{"compound": "Ba5Bi2OSe", "space_group": "P4/mmm", "method": "SevenNet-0 (machine-learned potential)", "volume per atom [Å3/atom]": 39.5}
{"compound": "Pb₂ZnS₃", "space_group": "Immm, orthorhombic", "method": "PBEsol", "calculated E_gap [eV]": 0.00}
{"compound": "TiTaFeCo", "space_group": "F-43m", "method": "PBEsol", "calculated E_gap [eV]": 0.00}
{"compound": "Y2TaNbSn2", "space_group": "P-4m2", "system": "+4.5% shear strain between [110] and [001]", "method": "HISS", "calculated E_gap [eV]": 0.00}